DFT results

r2SCAN on HSE06 geometries predicts that In on Ga's site next to Mn on Ga's site in wurtzite GaN [P63mc] (charge +1, spin 3/2, about C1 symmetry, nucleus: Ga with 4 N at 1.92 to 1.95 Å, 3.26 Å from the atom with the most spin) (remark: the isotropic part lacks core polarization; in a test radical the isotropic part was over 25% off the all-electron value) has a ⁶⁹Ga isotropic hyperfine coupling of 31.0 MHz and a dipolar hyperfine coupling T(⁶⁹Ga) (A∥ = A<sub>iso</sub> + 2T) of 2.21 MHz.